Computed values

r2SCAN0 predicts that trigonal V2SnPtS8 in P3m1 has a magnetic moment per atom of 0.17 Bohr magnetons per atom.

r2SCAN+D3(BJ) predicts that monoclinic VSeBr in P21/m (external pressure of 6 GPa) has a mean atomic volume of 20.2 A^3/atom.

optB88-vdW gives Lu2Si2O7 in C2/m a formation energy of -3.50 eV atom⁻¹.

SevenNet-l3i5 (machine-learned potential) gives Ti4W in I4/m a G_VRH of 23.62 GPa, a Young's modulus E in the Hill approximation of 67.17 GPa, a C11 of 168.3 GPa, a C12 of 128.1 GPa, a C13 of 128.1 GPa and a C33 of 185.9 GPa.